{"formula": "rutile GeO2", "sg": "P42/mnm", "case": "Rh on Ge's site, charge 0, spin 1/2, about D2h symmetry, nucleus: Ge with 6 O at 1.86 to 1.91 Å, 3.45 Å from the atom with the most spin, mean of 4 alike", "xc": "HSE06", "remark": "the isotropic part lacks core polarization", "principal ⁷³Ge hyperfine value (smallest in size) [MHz]": 1.68, "principal ⁷³Ge hyperfine value (middle in size) [MHz]": 1.74, "principal ⁷³Ge hyperfine value (largest in size) [MHz]": 1.77}